PBEsol ΔSCF on HSE06 geometries run on SiO₂/Si(001), O atom (bonded to 3 Si at 1.76 to 1.85 Å; 1.8 Å from the defect's centre; 4.3 Å into the amorphous SiO2 from the interface) at a Si dangling bond (backed by three O) (charge +1; 3.4 Å into the amorphous SiO2 from the interface) in a stack (remark: atoms' shifts narrowly missed their lab check; one small model of the interface; a final state kept from drawing electrons into an empty level) finished: EB(O 1s, with defect) − EB(O 1s, same atom without defect) = 2.59 eV, O 1s chemical shift due to initial-state effects, relative to the same atom in the defect-free system = 2.97 eV, contribution of final-state screening to the oxygen 1s XPS shift compared with the same atom without the defect = -0.38 eV
PBEsol ΔSCF on r2SCAN+rVV10 geometries run on Ru(0001), with a quarter layer of O in hcp hollows (2×2), O atom (bonded to H and C, and to Ru of the surface; donating an H bond to O) of intact adsorbed BuOH, coverage 0.99 per nm² (remark: not checked against measurements) finished: core-level O 1s binding-energy shift (relative to O bonded to H and C in gaseous BuOH, after adding the adsorbate-free surface's work function) = -0.53 eV